formula  case  functional  remark  result
amorphous Si3N4 with 4.3 NH2 and 4.3 NH per nm²  reaction N-H* + PH2(tBu) → N-PH(tBu)* + H2 (PH2(tBu) = (tert-butyl)phosphine), 1.16 nm² cell, gas at 10 Pa  transition-state theory on ωB97M-V//r2SCAN+rVV10  r2SCAN+rVV10 missed its lab check on sticking probabilities; its edge-sharing tetrahedra may be unusually reactive; one patch of a glass that a learned potential made; the slab has a lower form; with estimated vibrations  log10 of the net rate per site in s⁻¹, ignoring competing reactions (150 °C) -23.2; log10 of the net rate per site in s⁻¹, ignoring competing reactions (250 °C) -19.0; log10 of the net rate per site in s⁻¹, ignoring competing reactions (350 °C) -16.2; log10 of the net rate per site in s⁻¹, ignoring competing reactions (450 °C) -14.1
a-Ta2O5 with a surface OH coverage of 4.7 per nm²  reaction O-H* + MoCl5 → O-MoCl4* + HCl at a full inhibitor layer of butanethiol (bound by BuSH + OH* → C4H9S* + H2O; 3.1 per nm²), cell footprint 1.27 nm², gas pressure set to 10 Pa  transition-state theory on optB88-vdW//r2SCAN+rVV10  not checked against measurements; from a constrained structure, not a true saddle; one patch of a glass that a learned potential made; other bonds change too; the reference layer relaxed to a lower form; the slab has a lower form; with estimated vibrations  log10 of the net rate per site in s⁻¹, ignoring competing reactions (250 °C) 0.3; log10 of the net rate per site in s⁻¹, ignoring competing reactions (400 °C) 0.5; log10 of the net rate per site in s⁻¹, ignoring competing reactions (550 °C) 0.4
methyl-terminated amorphous SiO2 with residual OH (2.8 Si-CH3 and 1.4 OH per nm²), a model of SiOCH  reaction O-[C3H9Si]* + SiH2(NEt2)2 → O-SiH2(NEt2)* + [C3H9Si]NEt2 (SiH2(NEt2)2 = bis(diethylamino)silane) at a full inhibitor layer of (dimethylamino)trimethylsilane (bound by SiMe3(NMe2) + H* → SiC3H9* + C2H7N; 0.7 per nm²), cell footprint 1.45 nm², gas pressure set to 10 Pa  transition-state theory on ωB97M-V//r2SCAN+rVV10  not checked against measurements; an unconfirmed saddle; one patch of a glass that a learned potential made; the slab may have a lower form; with estimated vibrations  log10 of the net rate per site in s⁻¹, ignoring competing reactions (150 °C) -15.4; log10 of the net rate per site in s⁻¹, ignoring competing reactions (250 °C) -13.1; log10 of the net rate per site in s⁻¹, ignoring competing reactions (350 °C) -11.5
clean ruthenium (0001) surface  reaction Si(nPr)Cl3 → SiC3H7Cl* + Cl* + Cl* (in which further bonds part too; Si(nPr)Cl3 = trichloro(propyl)silane), cell footprint 1.01 nm², gas pressure set to 10 Pa  transition-state theory on rev-vdW-DF2//r2SCAN+rVV10  this method missed its lab check on sticking probabilities; other bonds change too  log10 of the net rate per site in s⁻¹, ignoring competing reactions (150 °C) 3.8; log10 of the net rate per site in s⁻¹, ignoring competing reactions (250 °C) 2.9; log10 of the net rate per site in s⁻¹, ignoring competing reactions (350 °C) 2.2; log10 of the net rate per site in s⁻¹, ignoring competing reactions (450 °C) 1.8